DFT results

Calculations on B4MoNb (space group P6/mmm) (2 + 2 superlattice) with DFT (r2SCAN) yield a V/N of 9 Å³/atom.

With DFT-PBEsol, we obtain for LuScNAs (space group P2/m) (1 + 1 superlattice) a V/N of 16 Å³/atom.

With DFT (r2SCAN), we obtain for AgLiP2 (space group Cc) (remark: doubtful: it includes the strain energy of another functional's geometry) a ΔH_f of -0.3 eV/atom.

Calculations on AsPPdY (space group P4/nmm) with DFT-PBEsol yield a bulk modulus of 102 GPa.

With DFT-PBEsol, we obtain for CuLaSi (space group P63/mmc) an elastic stiffness constant C33 of 104.8 GPa, an elastic stiffness constant C44 of 50.72 GPa, a Poisson's ratio from the Hill-averaged bulk and shear moduli of 0.283, an isotropic aggregate V_P of 4.918 km/s, a transverse wave speed c_T in a polycrystalline solid of 2.704 km/s and a θ_D from elastic constants of 326.7 K.

With DFT-PBEsol, we obtain for InGaAl2Sb2As2 (space group P2) (1 + 1 superlattice) a V/N of 22 Å³/atom.

Calculations on FeNbV (space group Pmmn) (2 + 2 superlattice) with DFT (r2SCAN) yield a θ_D from elastic constants of 442.7 K.

Calculations on AsCaH (space group R3m) with PBEsol+D3(BJ) yield a VRH shear modulus G of 28.25 GPa, a polycrystalline Young's modulus (Hill) of 70.99 GPa, an elastic stiffness constant C11 of 84.36 GPa, an elastic stiffness constant C12 of 32.38 GPa, an elastic stiffness constant C13 of 30.26 GPa and an elastic stiffness constant C33 of 83.19 GPa.

With PET-OMat-S (machine-learned potential), we obtain for Ni2ZrTi (space group Pm) (1 + 1 superlattice) a V/N of 15 Å³/atom.

Calculations on AuBiCeSb (space group Pmm2) with DFT-PBEsol yield a V/N of 25 Å³/atom.

With DFT (r2SCAN), we obtain for Zr4TaWAu2 (space group P4/mmm) (1 + 1 superlattice) a near-Fermi-level density of states (DOS, window half-width ≈ 0.4 eV) of 0.871 states/eV per atom.

With DFT-PBEsol, we obtain for Co4CuNiRu6 (space group P3m1) (2 + 2 superlattice) a V/N of 12 Å³/atom.